WMo2 in Fmmm, orthorhombic by r2SCAN meta-GGA => density of states within about 0.2 eV of the Fermi energy 0.529 states/eV per atom, Fermi velocity averaged over the Fermi surface 7.440 10⁵ m/s, modulus of rigidity (Hill average) 138.2 GPa, modulus of elasticity (Hill average) 357.5 GPa, polycrystalline Poisson's ratio ν (Hill average) 0.293, polycrystalline longitudinal elastic wave velocity vl 5.992 km s⁻¹
Cu3InAl2 in P4/mmm, tetragonal by HSE06 hybrid DFT => density of states within about 0.2 eV of the Fermi energy 0.224 states/eV per atom
BaPt2Al2 in I4/mmm, tetragonal, on the lattice of BaPt2Zn2 by DFT-LDA => density of states within about 0.2 eV of the Fermi energy 0.533 states/eV per atom
CaCuGe in P4/nmm by HSEsol => density of states within about 0.2 eV of the Fermi energy 0.406 states/eV per atom
NbPd2 in Immm, orthorhombic, -2% biaxial strain in the (100) plane by HSE06 hybrid DFT => density of states within about 0.2 eV of the Fermi energy 0.470 states/eV per atom, Fermi velocity averaged over the Fermi surface 6.423 10⁵ m/s, strain-induced change in total energy 12.31 meV per atom, mean biaxial stress (tension positive) -6.610 GPa
WV2S2Se4 in Cm, monoclinic, on the lattice of WMo2S2Se4 by rVV10 => density of states within about 0.2 eV of the Fermi energy 0.419 states/eV per atom, electron spin polarization in an energy window around EF 10.53 %, largest single-site spin moment (m_max) 0.808 μB
MgSn in P-6m2, on the lattice of InSn by rMS-RPBEl => density of states within about 0.2 eV of the Fermi energy 0.483 states/eV per atom
AlP in P-6m2, hexagonal by r2SCAN+D3(BJ) => density of states within about 0.2 eV of the Fermi energy 0.272 states/eV per atom, Fermi velocity averaged over the Fermi surface 12.40 10⁵ m/s, energy difference ΔE with respect to the zincblende phase 580.3 meV per atom